DFT results

Formula & Symmetry & System & Theory & Remark & Effective mass of electrons [mₑ] & measured \\
\hline
Zn6Hg2S6TeSe & Imm2 & - & r2SCAN & - & 0.13 & - \\
Kr & #194 & - & rVV10 & - & 0.43 & Kr (solid, Fm-3m): electron mass 0.5 m_e (from Wannier series of methyl iodide impurity, impurity absorption spectra) \\
Si₂CN₄ & #41 & biaxial ε_∥ = -3%, (010) plane & PBEsol & - & 0.88 & - \\
MgHg₃Se₂Te₂ & #35 & - & TASK & - & 0.09 & - \\
alpha-CF4 & C2/c & - & HSE06+D3 & - & 0.67 & - \\
Sn6H16O4P2 & P-1 & +1.5% biaxial strain in the (100) plane, other dimensions held & r2SCAN+D3(BJ) & - & 0.58 & - \\
SrSnO₃ & #74 & biaxial ε_∥ = +1%, (100) plane & PBEsol & - & 0.34 & - \\
TlAgCdS₂ & #13 & - & HLE17 & - & 0.47 & - \\
C₆H₄F₄Br₂N₂ & #2 & cell parameters taken from C₆H₄F₄I₂N₂ & HSE06+D3 & doubtful & 6.47 & - \\
Bi2O2S & Pnnm & +1.5% biaxial strain in the (100) plane & PBEsol & - & 0.19 & - \\
Mo₂O₂ICl₇ & #1 & external pressure of 0.5 GPa & HLE17 & - & 1.61 & - \\
Cd₄ZnSeTe₄ & #119 & - & PBEsol & - & 0.06 & - \\
LaTlS₂ & #166 & - & mBJ & - & 4.84 & - \\
Li7BiO6 & R3 & - & mBJ & - & 1.19 & - \\
MgAl2O4 & R3m & -1.2% uniaxial strain along [11-20] & HSEsol & - & 0.43 & - \\
SnGe2S3 & P21/m & - & r2SCAN+rVV10 & doubtful: the gap is so narrow that the bands may be inverted & 0.17 & - \\
TlGaF6 & R-3 & +3% biaxial strain in the (0001) plane, other dimensions held & HSE06 & - & 0.51 & - \\
Sn₂ZrO₄ & #135 & - & PBEsol & - & 0.45 & - \\
Cs₂InBr₅ & #123 & cell parameters taken from Cs₂InCl₅ & LDA & - & 0.56 & - \\
Zn₄S₃Te & #6 & - & r2SCAN & - & 0.19 & - \\
C3H9ClSi & P21/m & +5.4% shear strain between [001] and [010] & r2SCAN & - & 0.54 & - \\
BaMoS4 & I41/a & - & PBEsol & - & 1.48 & - \\
NiAs-type BaO & P63/mmc & on the lattice of RaO & PBEsol & - & 0.59 & unstrained BaO (phase not stated): electron mass 0.86 m_e (500 to 700 K, polaron, Hall mobility) \\
davemaoite (CaSiO₃) & #221 & biaxial ε_∥ = -1.5%, (001) plane & r2SCAN & - & 0.39 & - \\